Simulation summary

With MACE-MPA-0+D3(BJ) (machine-learned potential), we obtain for monoclinic ordered AlTa0.5Nb0.5O4 [#3] a cell volume per atom of 10.2 Å^3/atom.
Calculations on the orthorhombic MgH2OCl2(1 0 0) surface [#62] (4.4 Å film) with BLYP (remark: doubtful: it includes the strain energy of another functional's geometry) yield a specific surface energy of 0.19 J/m^2.
With GAM, we obtain for Sn_{Mg} (14-fold site) in rhombohedral Mg4Rh2AuCu [#166] (1 in 16) an electronic DOS in a window of about ±0.4 eV centered on the Fermi energy of 0.419 states/eV per atom.
Calculations on Ca substituting for Mg in MgLa2Pd3As4 [P-4m2] (1 in 4) with PBEsol yield an electronic DOS in a window of about ±0.4 eV centered on the Fermi energy of 0.345 states/eV per atom.
Calculations on the (101) surface of Tl2SeBr6 [I4/m] (11.8 Å film) with LDA yield an electron affinity of 4.97 eV.
Calculations on neutral V_{Pb} (site 1 of 4) in monoclinic Pb6CdSnS8 [#10] (32-atom cell) with r2SCAN yield an average nearest-neighbor outward relaxation at the defect site of 0.107 Å and a maximum atomic displacement in the host lattice of 0.299 Å.
With SevenNet-l3i5 (machine-learned potential), we obtain for neutral Vac_{V} in triclinic PVS4 [#2] (36-atom cell, from the pure elements) (remark: doubtful: it includes the strain energy of another functional's geometry) an E_form of 3.99 eV.
With r2SCAN, we obtain for the (11-20) surface of BaSrSeTe [R3m] (9.3 Å film) a mean distance to the closest neighbouring atom of 3.119 Å, a film thickness measured between the outermost atomic centers of 7.404 Å and a shortest interatomic contact of 3.028 Å.
With PET-OMAD-S (machine-learned potential), we obtain for tetragonal ordered CsZn0.5Cd0.5As [#115] a θ_D from elastic constants of 170.3 K.
Calculations on the tetragonal TiRuRhZn(1 1 0) surface [#99] (8.6 Å film) with HSE06 yield a calculated VBM–CBM gap of 0.00 eV.
Calculations on Ba2TeH2 [I4/mmm] with HISS+SOC yield a calculated minimum direct energy gap of 2.409 eV.
With WC, we obtain for a slab cut parallel to the (110) plane of TiAg2Al (about 8 Å thick) (remark: doubtful) an electronic DOS in a window of about ±0.2 eV centered on the Fermi energy of 0.740 states/eV per atom and a spin polarization near the Fermi level of 21.65 %.
With r2SCAN+SOC, we obtain for La3IrIn3Sn2 [P31m] an electronic DOS in a window of about ±0.4 eV centered on the Fermi energy of 0.364 states/eV per atom.
Calculations on the orthorhombic Hf2NbAl(0 1 0) surface [#63] (9.9 Å film) with TM (remark: doubtful: it includes the strain energy of another functional's geometry) yield a specific surface energy of 2.43 J/m^2.
With mBEEF, we obtain for monoclinic SnSi8C [#8] (remark: doubtful: it includes the strain energy of another functional's geometry) a formation energy of 0.21 eV atom⁻¹.
Calculations on a neutral Zn vacancy in Mg2CdZnO4 [P-4m2] (32-atom cell) with r2SCAN yield a net magnetic moment of the simulation cell (spin only) of 2 μB and a largest single-site spin moment (m_max) of 0.435 μB.
Calculations on Pb_{Mo} in β-molybdenum digermanide (11.1% Pb) with PBEsol yield an electronic DOS in a window of about ±0.4 eV centered on the Fermi energy of 0.325 states/eV per atom.
With HISS+SOC, we obtain for orthorhombic ordered SnS0.5Te0.5 [#26] a calculated maximum gap around the Fermi energy of 0.700 eV and a calculated energy of the lowest unoccupied state relative to the highest occupied state of 0.700 eV.
With PBEsol, we obtain for orthorhombic FeCoPt4Ni6 [#71] a cell volume per atom of 12.2 Å^3/atom.
With HSE06, we obtain for the tetragonal LaTiGe(1 0 0) surface [#129] (10.3 Å film) a calculated VBM–CBM gap of 0.00 eV.
Calculations on Mo_{V} (next to 1 Rh and 13 V) in tetragonal V7Rh [#139] (1 in 28) with LDA (remark: doubtful: it includes the strain energy of another functional's geometry) yield a substitution energy E_sub of -0.07 eV.
With r2SCAN+SOC, we obtain for CuGePSe [R3m] an electronic DOS in a window of about ±0.2 eV centered on the Fermi energy of 0.130 states/eV per atom.
Calculations on the (110) surface of TaRu2In [P4/mmm] (9.0 Å film) with r2SCAN+rVV10 yield a specific surface energy of 2.44 J/m^2.
With WC, we obtain for hexagonal CsRbNaAs [#186] (remark: doubtful: it includes the strain energy of another functional's geometry) a formation energy of -0.34 eV atom⁻¹.